Relaxed structures from a DFT study of Bi on As's site at the Ga core of the 30° Shockley partial in GaAs (F-43m)

They can include metastable forms and reference structures, such as a clean host or a free molecule. Learned potentials proposed many of the starting structures, and made any amorphous part.

The defect in the dipole's cell (As287BiGa288), relaxed in r2SCAN:
576
Lattice="21.4436 -19.6645 0.9696 20.3312 19.6645 -0.8532 0 0 16.0337" pbc="T T T"
As 12.503 9.388 -0.349
Ga 28.723 10.223 -0.287
As 17.196 6.131 -0.184
As 24.149 6.124 -0.153
Ga 19.516 6.941 -0.152
Ga 26.454 6.94 -0.206
As 19.49 9.394 -0.163
As 26.425 9.391 -0.21
Ga 14.834 10.211 -0.229
Ga 21.806 10.207 -0.158
As 14.862 12.672 -0.2
Ga 17.26 3.681 -0.12
Ga 24.214 3.672 -0.099
As 21.809 12.662 -0.121
Ga 17.195 13.485 -0.127
Ga 24.117 13.479 -0.15
As 24.143 15.933 -0.074
Ga 22.02 0.399 0.043
As 17.281 15.94 -0.026
Ga 19.604 16.778 -0.009
As 12.969 -0.458 0.14
Ga 15.214 0.411 0.05
Ga 26.825 -2.857 0.246
Ga 12.987 -2.919 0.286
As 31.643 -3.582 0.423
Ga 10.73 -6.307 0.469
Ga 31.621 -6.068 0.495
As 10.758 -3.898 0.475
As 8.393 -7.008 0.596
Ga 6.104 -2.9 0.721
Ga 34.006 -2.795 0.871
As 6.144 -0.426 0.861
Ga 3.906 0.445 0.968
As 41.236 -0.423 1.105
Ga 38.948 0.414 1.169
As 4.222 2.887 1.204
As 34.169 -0.354 1.279
Ga 6.583 3.689 1.267
As 6.638 6.146 1.368
Ga 34.489 3.753 1.511
As 34.525 6.194 1.538
Ga 8.983 6.93 1.556
Ga 11.331 10.252 1.618
As 11.429 2.807 1.682
As 32.19 2.997 1.674
As 13.694 6.122 1.724
Ga 29.907 6.997 1.672
As 29.891 9.436 1.694
As 9.585 -0.623 1.763
Ga 13.746 3.668 1.798
As 27.616 6.147 1.793
Ga 16.02 6.943 1.806
As 16.005 9.399 1.788
As 22.962 9.39 1.842
Ga 18.33 10.211 1.841
Ga 25.27 10.205 1.803
As 25.265 12.655 1.835
As 30.039 -0.404 1.949
As 18.431 2.856 1.908
As 25.376 2.86 1.91
Ga 20.742 3.671 1.917
Ga 27.669 3.695 1.855
As 20.679 6.123 1.86
Ga 22.991 6.937 1.851
As 18.346 12.667 1.88
Ga 20.665 13.486 1.896
As 23.21 -0.418 2.046
Ga 25.509 0.407 2.007
As 20.724 15.942 1.986
Ga 23.037 16.776 1.962
As 16.275 -0.419 2.111
Ga 11.767 0.394 2.075
Ga 18.571 0.407 2.066
As 18.736 -16.787 2.212
Ga 21.046 -15.956 2.178
As 21.029 -3.686 2.19
Ga 16.404 -2.871 2.213
Ga 23.337 -2.869 2.194
As 21.108 -13.501 2.252
Ga 16.498 -12.668 2.313
Ga 23.427 -12.683 2.261
As 16.501 -10.219 2.335
As 23.45 -10.226 2.288
Ga 18.809 -9.406 2.291
Ga 25.774 -9.412 2.331
As 18.786 -6.954 2.273
As 25.765 -6.955 2.304
Ga 21.096 -6.139 2.256
As 14.113 -3.706 2.305
As 28.045 -3.675 2.281
Ga 30.37 -2.819 2.335
Ga 14.155 -6.16 2.351
Ga 28.091 -6.131 2.376
Ga 9.559 -3.011 2.407
Ga 32.169 0.657 2.375
As 30.451 -10.258 2.483
Ga 11.876 -9.441 2.467
As 11.861 -6.999 2.495
As 32.796 -6.936 2.535
Ga 7.236 -6.201 2.615
As 7.255 -3.757 2.669
Ga 7.498 0.416 2.746
Ga 35.138 -6.148 2.759
As 35.196 -3.69 2.851
Ga 37.554 -2.888 2.944
As 2.84 -0.423 2.979
Ga 0.557 0.422 3.041
As 37.793 -0.434 3.151
Ga 35.509 0.368 3.249
As 7.798 2.829 3.259
As 35.618 2.858 3.463
Ga 10.172 3.586 3.607
As 10.166 6.071 3.593
Ga 33.377 6.991 3.562
As 12.497 9.403 3.649
Ga 31.08 3.848 3.689
As 31.048 6.263 3.679
Ga 12.495 6.928 3.699
Ga 28.736 10.224 3.719
As 14.929 2.847 3.843
As 28.835 2.867 3.839
As 17.192 6.123 3.826
Ga 26.458 6.959 3.799
As 19.494 9.391 3.845
As 26.43 9.407 3.798
Ga 14.829 10.22 3.778
As 14.849 12.684 3.808
As 21.912 2.855 3.932
Ga 17.253 3.669 3.893
Ga 24.213 3.675 3.906
As 24.156 6.128 3.853
Ga 19.514 6.937 3.858
Ga 21.81 10.209 3.851
As 21.823 12.665 3.886
Ga 17.183 13.489 3.884
Ga 24.135 13.487 3.858
As 24.193 15.946 3.931
Ga 22.051 0.405 4.039
Ga 28.907 0.385 3.971
As 17.241 15.944 3.979
Ga 19.569 16.776 3.998
As 19.759 -0.418 4.061
As 26.621 -0.419 4.051
Ga 15.057 0.405 4.085
As 22.188 -16.781 4.175
Ga 17.579 -15.963 4.233
Ga 24.516 -15.95 4.185
As 17.567 -3.693 4.216
As 24.521 -3.69 4.215
Ga 19.865 -2.869 4.182
Ga 26.839 -2.865 4.247
As 12.732 -0.438 4.197
As 17.64 -13.504 4.3
As 24.586 -13.496 4.269
Ga 19.949 -12.683 4.264
Ga 26.918 -12.683 4.331
As 19.964 -10.227 4.292
As 26.951 -10.221 4.35
Ga 22.281 -9.411 4.289
As 15.325 -6.965 4.34
As 22.262 -6.956 4.269
Ga 17.627 -6.144 4.278
Ga 24.582 -6.143 4.292
Ga 12.94 -2.887 4.299
As 13.048 -10.24 4.439
Ga 15.347 -9.413 4.351
As 29.298 -6.931 4.406
As 31.664 -3.584 4.39
Ga 29.286 -9.405 4.459
Ga 10.671 -6.142 4.487
Ga 31.631 -6.067 4.5
As 10.637 -3.663 4.5
As 8.385 -6.993 4.604
Ga 6.178 -2.901 4.722
As 6.422 -0.438 4.817
Ga 34.043 -2.844 4.862
Ga 4.097 0.418 4.939
Ga 32.251 0.651 4.859
As 41.157 -0.423 5.131
Ga 38.868 0.415 5.207
As 4.253 2.875 5.202
As 34.376 -0.429 5.278
Ga 6.599 3.678 5.26
As 6.649 6.14 5.364
Ga 34.509 3.753 5.486
As 34.533 6.193 5.545
As 32.226 2.976 5.637
Ga 8.989 6.93 5.557
Ga 11.331 10.254 5.624
As 11.386 2.783 5.712
As 13.682 6.103 5.729
Ga 29.901 7.005 5.71
As 29.889 9.442 5.715
Ga 13.725 3.642 5.811
Ga 27.661 3.698 5.818
As 27.611 6.15 5.794
Ga 16.011 6.934 5.812
As 16.002 9.393 5.789
Ga 18.328 10.206 5.844
Ga 25.269 10.2 5.815
As 30.233 -0.346 5.938
As 18.437 2.856 5.915
As 25.369 2.86 5.914
Ga 20.747 3.671 5.926
As 20.681 6.123 5.869
Ga 22.992 6.936 5.858
As 22.961 9.388 5.852
As 25.259 12.649 5.851
As 18.349 12.662 5.878
Ga 20.669 13.486 5.896
Ga 23.045 16.782 5.949
Ga 18.59 0.407 6.039
Ga 25.471 0.406 6.038
As 20.734 15.942 5.97
As 16.3 -0.424 6.059
As 23.182 -0.421 6.069
As 18.718 -16.786 6.223
Ga 21.033 -15.955 6.189
As 21.024 -3.689 6.199
Ga 16.406 -2.875 6.209
Ga 23.33 -2.872 6.193
As 21.102 -13.499 6.261
Ga 16.502 -12.667 6.319
Ga 23.421 -12.676 6.271
As 16.502 -10.218 6.348
As 23.45 -10.22 6.297
Ga 18.81 -9.406 6.301
Ga 25.776 -9.406 6.341
As 18.783 -6.954 6.286
As 25.773 -6.947 6.311
Ga 14.16 -6.163 6.346
Ga 21.094 -6.141 6.267
As 14.116 -3.711 6.285
As 28.067 -3.655 6.28
Ga 30.399 -2.783 6.29
Ga 11.626 0.382 6.271
Ga 11.875 -9.443 6.441
As 11.864 -7.003 6.437
Ga 28.101 -6.117 6.379
As 30.453 -10.259 6.488
As 32.792 -6.934 6.547
Ga 7.23 -6.214 6.635
Ga 9.526 -3.009 6.626
As 7.229 -3.774 6.717
Ga 35.132 -6.147 6.78
As 35.179 -3.688 6.888
As 2.878 -0.416 6.913
Ga 7.353 0.434 6.947
Ga 37.533 -2.877 6.962
Ga 0.588 0.422 6.992
As 37.708 -0.417 7.207
As 9.518 -0.616 7.256
Ga 35.41 0.444 7.337
As 7.76 2.853 7.287
As 35.6 2.902 7.482
Ga 10.149 3.601 7.629
As 10.156 6.078 7.603
Ga 33.37 6.996 7.567
As 12.505 9.385 7.642
Ga 31.085 3.727 7.676
As 31.069 6.18 7.678
Ga 12.494 6.918 7.701
Ga 28.723 10.223 7.731
As 28.802 2.91 7.827
As 17.196 6.132 7.833
Ga 26.455 6.939 7.811
As 26.425 9.39 7.808
Ga 14.834 10.212 7.782
As 14.861 12.674 7.812
Ga 28.975 0.474 7.883
As 14.948 2.849 7.85
As 21.91 2.851 7.943
Ga 17.26 3.681 7.898
Ga 24.215 3.672 7.916
As 24.149 6.123 7.864
Ga 19.516 6.942 7.866
As 19.49 9.395 7.854
Ga 21.806 10.208 7.86
As 21.808 12.662 7.896
Ga 17.195 13.485 7.884
Ga 24.117 13.479 7.868
As 24.143 15.933 7.942
As 26.686 -0.405 8.02
As 17.283 15.941 7.958
Ga 19.605 16.778 7.991
As 19.719 -0.417 8.079
Ga 15.214 0.411 8.069
Ga 22.02 0.399 8.058
As 22.196 -16.782 8.172
Ga 17.579 -15.958 8.248
Ga 24.524 -15.954 8.182
As 17.556 -3.687 8.227
As 24.511 -3.687 8.211
Ga 19.859 -2.868 8.192
Ga 26.819 -2.857 8.227
As 12.969 -0.458 8.158
As 17.637 -13.501 8.31
As 24.588 -13.499 8.267
Ga 19.948 -12.683 8.275
Ga 26.922 -12.695 8.333
As 19.966 -10.227 8.3
Ga 22.282 -9.41 8.298
As 22.266 -6.956 8.276
Ga 17.617 -6.141 8.289
Ga 24.586 -6.141 8.297
Ga 12.987 -2.919 8.304
As 13.027 -10.219 8.446
As 26.951 -10.231 8.356
Ga 15.336 -9.412 8.36
As 15.311 -6.96 8.352
As 29.292 -6.939 8.411
As 31.642 -3.58 8.359
Ga 29.285 -9.414 8.467
Ga 10.73 -6.307 8.487
Ga 31.618 -6.068 8.51
As 10.758 -3.898 8.494
As 8.393 -7.008 8.614
Ga 6.104 -2.901 8.738
Ga 34.005 -2.8 8.89
As 6.144 -0.427 8.877
Ga 3.906 0.443 8.984
As 41.233 -0.423 9.115
Ga 38.943 0.414 9.179
As 4.221 2.884 9.221
As 34.167 -0.361 9.307
Ga 6.582 3.685 9.283
As 6.636 6.141 9.384
Ga 34.487 3.752 9.52
As 34.525 6.193 9.552
Ga 8.982 6.925 9.571
Ga 11.342 10.223 9.616
As 11.428 2.807 9.698
As 32.19 2.991 9.695
As 13.691 6.125 9.736
Ga 29.908 6.994 9.689
As 29.891 9.434 9.712
As 9.584 -0.623 9.781
Ga 13.744 3.671 9.813
As 27.619 6.139 9.807
Ga 16.018 6.944 9.821
As 16.002 9.4 9.802
Ga 25.27 10.203 9.821
As 30.01 -0.345 9.936
As 18.431 2.856 9.926
As 25.378 2.858 9.924
Ga 20.744 3.671 9.935
Ga 27.674 3.684 9.865
As 20.679 6.123 9.878
Ga 22.991 6.937 9.869
As 22.961 9.389 9.86
Ga 18.327 10.214 9.856
As 18.344 12.67 9.893
As 25.264 12.654 9.853
Ga 20.664 13.488 9.911
Ga 25.513 0.405 10.017
As 20.719 15.944 9.995
Ga 23.032 16.775 9.976
As 16.276 -0.417 10.129
As 23.213 -0.42 10.06
Ga 11.767 0.395 10.092
Ga 18.573 0.408 10.084
As 18.734 -16.787 10.225
Ga 21.044 -15.957 10.192
As 21.036 -3.686 10.205
Ga 16.406 -2.87 10.232
Ga 23.346 -2.87 10.205
Ga 30.258 -2.751 10.163
As 21.106 -13.502 10.267
Ga 16.497 -12.669 10.329
Ga 23.425 -12.685 10.277
As 23.446 -10.229 10.304
Ga 18.81 -9.406 10.307
Ga 25.77 -9.417 10.347
As 18.787 -6.954 10.289
As 25.763 -6.959 10.32
Ga 21.098 -6.139 10.272
As 14.115 -3.706 10.323
As 27.993 -3.681 10.267
As 16.501 -10.219 10.351
Ga 14.155 -6.16 10.368
Ga 28.09 -6.141 10.385
Ga 9.558 -3.011 10.425
Ga 32.167 0.646 10.396
As 30.451 -10.266 10.499
Ga 11.876 -9.442 10.484
As 11.861 -6.999 10.513
As 32.811 -6.978 10.53
Ga 7.235 -6.201 10.632
As 7.254 -3.757 10.687
Ga 35.144 -6.152 10.779
Ga 7.497 0.414 10.764
As 35.248 -3.689 10.851
Ga 37.59 -2.892 10.937
As 2.838 -0.424 10.993
Ga 0.554 0.42 11.054
As 37.803 -0.434 11.165
Ga 35.527 0.391 11.258
As 7.797 2.827 11.276
As 35.624 2.873 11.472
Ga 10.171 3.585 11.624
As 10.164 6.069 11.61
Ga 33.378 6.988 11.579
Ga 31.084 3.844 11.709
As 31.05 6.259 11.697
Ga 12.495 6.925 11.716
As 12.497 9.397 11.666
Ga 28.736 10.223 11.736
As 17.19 6.124 11.842
Ga 26.462 6.951 11.816
As 26.431 9.402 11.814
Ga 14.828 10.215 11.795
As 14.855 12.679 11.825
As 14.927 2.851 11.861
As 21.915 2.854 11.948
As 28.836 2.869 11.859
Ga 17.253 3.671 11.91
Ga 24.217 3.671 11.923
As 24.158 6.125 11.87
Ga 19.511 6.938 11.875
As 19.491 9.393 11.861
Ga 21.808 10.21 11.868
As 21.819 12.667 11.903
Ga 17.187 13.492 11.902
Ga 24.132 13.488 11.875
As 24.186 15.947 11.948
Ga 28.901 0.39 12
As 17.247 15.947 11.996
Ga 19.573 16.775 12.015
As 19.763 -0.418 12.078
As 26.618 -0.416 12.07
Ga 15.056 0.408 12.102
Ga 22.057 0.403 12.056
As 22.184 -16.784 12.191
Ga 17.586 -15.956 12.247
Ga 24.511 -15.957 12.201
As 17.573 -3.692 12.232
As 24.523 -3.691 12.233
Ga 19.873 -2.87 12.199
As 12.732 -0.437 12.214
As 17.642 -13.5 12.316
As 24.579 -13.504 12.285
Ga 19.951 -12.681 12.281
Ga 26.909 -12.697 12.348
As 19.965 -10.225 12.308
Ga 22.281 -9.41 12.305
As 22.264 -6.956 12.286
Ga 17.629 -6.143 12.295
Ga 24.584 -6.145 12.31
Ga 12.94 -2.886 12.316
Ga 26.838 -2.858 12.266
As 26.936 -10.241 12.366
Ga 15.348 -9.413 12.368
As 15.326 -6.965 12.357
As 29.275 -6.972 12.423
Bi 31.686 -3.548 12.357
As 13.049 -10.241 12.455
Ga 29.266 -9.435 12.475
Ga 31.632 -6.225 12.521
Ga 10.671 -6.143 12.504
As 10.637 -3.664 12.517
As 8.384 -6.994 12.621
Ga 6.173 -2.902 12.739
As 6.419 -0.438 12.834
Ga 34.236 -2.785 12.909
Ga 32.253 0.63 12.885
Ga 4.094 0.416 12.956
As 41.161 -0.425 13.148
Ga 38.875 0.417 13.223
As 4.25 2.873 13.219
As 34.421 -0.376 13.306
Ga 6.597 3.675 13.277
As 6.646 6.135 13.381
Ga 34.512 3.751 13.503
As 34.534 6.193 13.562
Ga 8.987 6.925 13.575
As 11.385 2.784 13.73
As 32.229 2.965 13.655
Ga 29.902 7.005 13.727
As 29.889 9.442 13.731
Ga 11.338 10.226 13.659
Ga 13.724 3.646 13.831
Ga 27.665 3.691 13.845
As 13.679 6.108 13.751
As 27.614 6.145 13.815
Ga 16.01 6.934 13.831
As 16 9.392 13.809
Ga 25.269 10.199 13.83
As 18.437 2.856 13.931
As 25.371 2.858 13.935
Ga 20.748 3.671 13.942
As 20.681 6.123 13.884
Ga 22.993 6.935 13.873
As 22.96 9.387 13.867
Ga 18.326 10.207 13.863
As 25.258 12.648 13.867
As 18.347 12.664 13.899
Ga 20.667 13.487 13.916
As 30.217 -0.319 13.989
As 20.727 15.943 13.995
Ga 23.04 16.782 13.97
As 16.301 -0.423 14.075
As 23.186 -0.422 14.089
Ga 18.591 0.407 14.055
Ga 25.475 0.404 14.064
As 18.718 -16.783 14.24
Ga 21.034 -15.954 14.206
As 21.032 -3.688 14.219
Ga 16.408 -2.875 14.225
Ga 23.341 -2.872 14.218
As 21.102 -13.499 14.278
Ga 16.504 -12.666 14.336
Ga 23.421 -12.677 14.288
As 23.448 -10.221 14.314
Ga 18.811 -9.405 14.319
As 18.785 -6.953 14.303
As 25.773 -6.948 14.33
Ga 21.096 -6.14 14.284
As 14.117 -3.711 14.3
As 28.032 -3.658 14.322
Ga 11.625 0.383 14.287
As 16.503 -10.217 14.365
Ga 25.774 -9.408 14.359
Ga 14.16 -6.163 14.362
Ga 28.104 -6.123 14.402
As 30.451 -10.267 14.507
Ga 11.876 -9.445 14.458
As 11.865 -7.004 14.453
Ga 30.322 -2.737 14.451
As 32.803 -6.973 14.586
Ga 9.524 -3.009 14.642
Ga 7.229 -6.214 14.651
As 7.227 -3.774 14.733
Ga 35.14 -6.156 14.795
As 35.232 -3.695 14.941
As 2.877 -0.416 14.933
Ga 37.568 -2.878 15.002
Ga 0.588 0.422 15.011
Ga 7.352 0.435 14.964
As 37.725 -0.415 15.229
As 9.517 -0.616 15.272
As 7.759 2.853 15.305
Ga 35.44 0.47 15.367
As 35.609 2.92 15.505
Ga 10.149 3.601 15.648
As 10.156 6.079 15.623
Ga 33.371 6.995 15.585
Ga 31.085 3.729 15.691
As 31.07 6.181 15.694
Ga 12.493 6.92 15.73
Ga 28.98 0.474 15.943
As 14.948 2.849 15.867
As 28.803 2.911 15.864
As 21.91 2.851 15.96
As 19.719 -0.417 16.096
As 26.689 -0.406 16.051
As 22.195 -16.782 16.19
Ga 24.523 -15.954 16.199
As 17.556 -3.688 16.243
As 24.514 -3.685 16.248
Ga 19.859 -2.868 16.209
Ga 17.588 -15.951 16.268
As 17.642 -13.496 16.328
As 24.588 -13.499 16.285
Ga 19.951 -12.679 16.293
Ga 26.922 -12.695 16.349
As 19.968 -10.225 16.318
Ga 22.283 -9.408 16.316
As 22.268 -6.954 16.295
Ga 17.617 -6.141 16.305
Ga 24.587 -6.139 16.317
As 26.951 -10.23 16.373
Ga 15.337 -9.412 16.377
As 15.311 -6.96 16.368
As 29.293 -6.937 16.434
As 13.028 -10.22 16.463
Ga 29.285 -9.413 16.482
